Computed values

KNaGeF$_{6}$ (F-43m, No. 216) by DFT (PBEsol) => mean electron mass 0.66 m_e
Cd$_{2}$AsCl (R-3m, No. 166) by MACE-MPA-0 (machine-learned potential) => volume 25.0 Å³/atom